DFT results

At the r2SCAN level, the point defect Hf_i in tetragonal Hf2Si in I4/mcm (remark: another form has nearly the same energy) shows an Ω_rel (supercell size: 192 sites) of 26.5 Å3 and a minimum interatomic distance between the defect atom and Hf of 2.42 Å.
According to RPBE, interstitial Si in Ni2Si in Pnma (remark: the same calculation in r2SCAN missed its lab check on diffusion in compounds; its lowest form is Si on Ni's site plus Ni interstitial) has a migration barrier along the a axis of 0.80 eV, an Ea for diffusion ∥ a, including the formation energy, stoichiometric material at 300 °C of 4.63 eV, a migration barrier along the a axis relative to the lowest metastable state on the path of 0.37 eV, a b-axis migration barrier of 0.69 eV, an activation energy for diffusion along b (formation + migration), stoichiometric crystal at 300 °C of 4.52 eV and a saddle-point energy relative to the unreconstructed defect, along b of 0.26 eV.
According to RPBE, a substitutional vanadium atom in Rh (remark: the same calculation in PBEsol missed its lab check) has an isotropic elastic dipole (positive for lattice expansion) of -1.5 eV.
According to DD-PBE0 on HSE06 geometries, the point defect Si_Al in alpha-Al2O3 in R-3c (charge 0, spin 1/2, about C3 symmetry, nucleus: O with 4 Al at 1.86 to 1.98 Å, 4.15 Å from the atom with the most spin, mean of 3 alike) (remark: this charge is never the stable one) has a ¹⁷O A_iso of -6.05 MHz, a ¹⁷O anisotropic HFCC A_aniso (A∥ = A_iso + 2A_aniso) of -0.47 MHz, a ¹⁷O quadrupole coupling constant of 2.36 MHz and a N↑ − N↓ in the atom's Voronoi cell of 0.003 electrons.
At the r²SCAN+rVV10 level, Al substituting for Ti at the 180° domain wall on (100) in tetragonal PbTiO3 (with a and b clamped to SrTiO3, charge -1, defect at (0.5, 0.5, 0.5) of the non-polar parent's cell, one defect per 65 Å² of wall, wall moving held flat) (remark: not checked against measurements; uncorrected for its images' field, which can attract the wall) shows a domain-wall step barrier through the defect, easier direction of 0.218 eV, a ΔE‡ of the domain-wall step through the defect, harder direction of 0.218 eV, an overall activation energy for the domain wall to cross the defect, easier direction of 0.438 eV and a largest overall uphill energy for the domain wall to get past the defect, harder of the two directions of 0.439 eV.
At the LAK level, B2 AuZn (remark: not checked against measurements; the lattice has imaginary phonons at 295 K in one or more functionals) shows a resistivity–mean free path product, constant-λ approximation of 8.30 ×10⁻¹⁶ Ω m².
At the harmonic transition-state theory on r²SCAN+rVV10//rev-vdW-DF2 level, breakdown of Al(CH3)Br already adsorbed on tungsten (110) into AlBr* and CH3* (remark: the same calculation in rev-vdW-DF2 missed its lab check on barriers; a bond is so stretched that an adsorbate may be little more than its pieces; the barrier may be far too high, as the path may not begin at the reactant's lowest pose; no saddle, as the path falls straight to the products) shows a lg(k_fwd/s⁻¹) at 200 °C of 7.4, a lg(k_fwd/s⁻¹) at 300 °C of 8.2 and a lg(k_fwd/s⁻¹) at 400 °C of 8.7.
According to rev-vdW-DF2, atomic F adsorbed on Si-terminated tetragonal MoSi2(112) precovered with 12.1 F per nm² (1.24 nm² cell) (remark: the surface itself rearranges; the layer rearranges into a higher form than its reference, and a lower one may exist; may include a further rebuilding of the surface) has a shortest interfacial F–Si bond, adsorbate F to surface Si of 1.60 Å.
According to r²SCAN+rVV10//rev-vdW-DF2, RuOF* dissociation to RuO* + F* on B/Ru(0001) with 23.6 B atoms/nm² (1.02 nm² cell) (remark: the same calculation in rev-vdW-DF2 missed its lab check on clean surfaces' barriers; a pose with a barely broken bond is lower; an adsorbed state may be short-lived; the layer has a lower arrangement that the search missed; the surface itself rearranges; the search may have missed a lower arrangement of the layer; only an estimate, as no saddle converged) has an activation energy (Ea) relative to the adsorbed reactant state of 0.13 eV.
According to LDA, boron-doped wurtzite Al0.67Sc0.33N (16.7% of cation sites) (stress-free, one quasi-random Al24Sc16B8N48 cell) has a static dielectric constant perpendicular to c at fixed strain of 11.52 and an ε∥(0) for E ∥ c at fixed strain of 17.72.
According to rev-vdW-DF2, an ordered monolayer of the phosphonic acid C2H7O3P (R-PO(OH)2 → RPO3H* + ½ H2, R = ethyl) on bare Mo(110) substrate (4.09 molecules per nm², 2 per cell) (remark: this kind of calculation missed its lab check) has a monolayer thickness (top atom of the uncoated surface to top atom of the molecules, excluding H) of 5.0 Å.
According to r²SCAN+rVV10, Ir/Co(0001) (single adatom) (remark: this method missed its lab check on barriers) has a ΔE_hop, easy direction of 0.055 eV.